* layered hexagonal (held flat) ZnO with Sr on 33.3% of the cation sites, stress-free, one quasi-random Zn32Sr16O48 cell: DFT (LDA) (remark: not checked against measurements) unit-cell parameter a 3.587 Å, cell parameter c 4.795 Å